At the r2SCAN meta-GGA level, Cu2InBS4 (I-4) shows a ρ of 4.53 g/cc, a signed distance to the hull of all other phases (positive above) of 27 meV/atom and a crystal binding energy relative to isolated atoms of 4.04 eV atom⁻¹.